Calculated properties

α-cristobalite SiO2 in P41212 was studied in BKS (force field), where its E − E(P1) equals -163.6 meV atom⁻¹.